| Crystal | Symmetry | System | Functional | net μ_spin per cell [μ_B] | Largest local spin magnetic moment μ_spin [μ_B] |
|---|---|---|---|---|---|
| CoGeO₃ | C2/c | neutral germanium antisite on the cobalt site (site 2 of 2), periodic cell with 40 atoms | GAM | 21 | 2.615 |